We ran DFT (r2SCAN) on the LiCuZnTe2 (010) surface (Cm) and found that its surface energy is 0.32 J/m2.